Simulation summary

When CdSO4 (cadmium sulfate) [Cmcm, no. 63] is calculated with r²SCAN, the highest phonon frequency is 1248 cm-1, the highest longitudinal phonon frequency at gamma is 1248 cm-1, the mean phonon frequency is 470 cm-1, the Debye temperature of the mean phonon frequency is 901 K, the widest phonon gap is 300 cm-1 and the zero point energy is 87.3 meV/atom. When holes in the valence band of layered LiRhO2 is calculated with r2SCAN + spin-orbit coupling, the Seebeck coefficient at 600 K (doping 1e+18 per cm³) is 867 μV/K, the Seebeck coefficient at 600 K (doping 1e+19 per cm³) is 669 μV/K, the Seebeck coefficient at 600 K (doping 1e+20 per cm³) is 470 μV/K and the Seebeck coefficient at 600 K (doping 1e+21 per cm³) is 273 μV/K. We ran r2SCAN + spin-orbit coupling on electrons as charge carriers in ordered Sr0.8Ca0.2F2 [I4/m, no. 87] and found that its Seebeck coefficient at 900 K (doping 1e+18 per cm³) is -556 μV/K, its Seebeck coefficient at 900 K (doping 1e+19 per cm³) is -359 μV/K and its Seebeck coefficient at 900 K (doping 1e+20 per cm³) is -174 μV/K. When cotunnite-type europium(II) chloride (T/K = 300) is calculated with r2SCAN+rVV10, the frequency below which heat is carried (50%) is 33 cm-1 and the frequency below which heat is carried (90%) is 122 cm-1. We ran r2SCAN+rVV10 and r2SCAN on HgCd2S3 [Cmc21] and found that its elastic constant (C44) is 12.9 GPa, its elastic constant (C55) is 12.7 GPa and its elastic constant (C66) is 14.0 GPa. We ran r2SCAN+U on CoRhAsO6 [P-31c, no. 163] (T/K = 300) and found that its median speed (heat carriers along the best direction) is 3.1 km/s and its median lifetime (heat carriers along the best direction) is 13 ps. When electrons in Sr3Al2P4 [C2/c] is calculated with r2SCAN + spin-orbit coupling, the Seebeck coefficient at 600 K (doping 1e+18 per cm³) is -590 μV/K, the Seebeck coefficient at 600 K (doping 1e+19 per cm³) is -394 μV/K, the Seebeck coefficient at 600 K (doping 1e+20 per cm³) is -218 μV/K and the Seebeck coefficient at 600 K (doping 1e+21 per cm³) is -102 μV/K. When ordered Sr0.5Ca0.5As [P-62m, no. 189] is calculated with r2SCAN+rVV10 and r2SCAN, the largest longitudinal e is 0.11 C/m², the largest longitudinal d is 2.1 pC/N, the largest shear d is 4.3 pC/N, the size of hydrostatic d is 0.0 pC/N, the largest longitudinal g is 25.0 mV m/N and the largest thickness coupling k2 is 0.2 %. When Hf3GaC2 [P63/mmc, no. 194] is calculated with r²SCAN, the mean on site force constant (Hf) is 273 N/m, the mean on site force constant (Ga) is 80 N/m and the mean on site force constant (C) is 241 N/m. When La2GeI2 [R-3m, no. 166] is calculated with r2SCAN and r2SCAN+rVV10, the static dielectric constant is 25.7. When TiNb3V8 [P3m1, no. 156] is calculated with r²SCAN, the highest phonon energy is 42 meV. We ran r2SCAN + spin-orbit coupling on holes in the valence band of Ba2ZnSbN [P21/m, no. 11] (remark: The undoped crystal's own electrons and holes change the coefficient by 10 μV/K or more up to 10¹⁸ per cm³ at 600 K and up to 10¹⁹ at 900 K, and the second set's often at heavier doping and lower temperature too. Those values hang on the gap, and on giving electrons and holes the same relaxation time. r2SCAN usually makes a gap too narrow. HSE06 gives these bands a gap of 0.96 eV) and found that its Seebeck coefficient at 600 K (doping 1e+18 per cm³) is 512 μV/K, its Seebeck coefficient at 600 K (doping 1e+19 per cm³) is 352 μV/K, its Seebeck coefficient at 600 K (doping 1e+20 per cm³) is 163 μV/K and its Seebeck coefficient at 600 K (doping 1e+21 per cm³) is 27 μV/K. We ran r²SCAN on alpha-zinc diphosphide and found that its powder d is 0.00 pm/V and its largest d with pump and harmonic polarised alike is 0.00 pm/V. We ran r2SCAN+rVV10 on Sr2AuAs [Fm-3m] and found that its rms displacement along one axis at 298 K (Sr) is 0.107 Å, its rms displacement along one axis at 298 K (Au) is 0.138 Å and its rms displacement along one axis at 298 K (As) is 0.102 Å. We ran r²SCAN on BaSr4Ti5O15 [P4/mmm, no. 123] (remark: has imaginary modes) and found that its electronic permittivity is 5.72, its refractive index is 2.39, its birefringence is 0.001, its reflectance below the gap is 0.168, its electronic polarisability is 44.1 Å³ per formula unit and its highest polar longitudinal frequency is 779 cm-1. We ran r2SCAN + spin-orbit coupling on electrons in AlVO4 [P63mc] and found that its Seebeck coefficient at 600 K (doping 1e+18 per cm³) is -794 μV/K, its Seebeck coefficient at 600 K (doping 1e+19 per cm³) is -595 μV/K, its Seebeck coefficient at 600 K (doping 1e+20 per cm³) is -397 μV/K and its Seebeck coefficient at 600 K (doping 1e+21 per cm³) is -200 μV/K.